## MnSn2Se3S3 in Cm, ε_biax = +0.5% in the (001) plane
DFT (LDA) results
calculated E_g: 0.00 eV